Simulation summary

N_O in corundum-type indium sesquioxide (space group #167) (16.7% N substitution) was studied in DFT-LDA, where its net spin moment of the cell equals 1 μB and its largest spin moment on one atom equals 0.277 μB. A freestanding sheet of trigonal titanium(IV) sulfide (space group #164) (2 monolayers) was studied in PBE+D3(BJ), where its cleavage energy equals 0.56 J/m². Within vdW-DF-cx, a (0001)-oriented surface of geikielite (magnesium metatitanate) (space group #148) (18.7 Å thick layer) is found to have an electron affinity of 2.38 eV. Within DFT (PBEsol), monoclinic Mo₆C₅ (space group #12) is found to have a density of states within about 0.4 eV of the Fermi level of 0.578 states/eV per atom, a shear modulus (Hill average) of 127.5 GPa, a Young's modulus (Hill average) of 320.9 GPa, a Poisson's ratio (Hill average) of 0.258, a longitudinal speed of sound in a polycrystal of 6.709 km/s and a transverse speed of sound in a polycrystal of 3.830 km/s. Within DFT (PBE), tetragonal MoWRe₂O₁₂ (space group #99) is found to have a density of states within about 0.4 eV of the Fermi level of 0.164 states/eV per atom. Within r2SCAN meta-GGA, the (10-10) surface of RhPt (space group R-3m) (5.5 Å film) is found to have a work function of 5.18 eV. A sheet of Ga4SeS3 (space group Cm) (3 layers) was studied in rev-vdW-DF2 (remark: doubtful), where its ionization potential equals 5.96 eV. Within DFT (PBE), a tetragonal NiFe₂Ru(110) slab (space group #123) (4.2 Å thick layer) is found to have a density of states within about 0.2 eV of the Fermi level of 1.364 states/eV per atom, a spin polarisation near the Fermi level of 9.40 % and a largest spin moment on one atom of 2.965 μB.